Calculated properties

Formula  experimental value  Method  Density [g/cm³]  Average nearest-neighbour interatomic distance [angstrom]  a [angstrom]  Average distance from the Ti site to its 6 nearest neighbors [angstrom]
rock salt TiC  density = 4.92 g/cm³ (298 K), a = 4.31 Å (recommended value from several X-ray determinations)  DFT-PBEsol  5.026  2.147  4.293  2.147